Simulation summary

| compound | system | theory | shortest bond from the adsorbed Al to the surface's N [Å] | shortest bond from the adsorbed Al to the surface's Al [Å] | shortest bond from the adsorbed C to the surface's Al [Å] |
|---|---|---|---|---|---|
| bare AlN(11-20) | reaction AlCH3(g) → AlCH3* (adsorption of a growth species), 1.07 nm² cell | r2SCAN+rVV10 | 1.90 | 2.65 | 2.13 |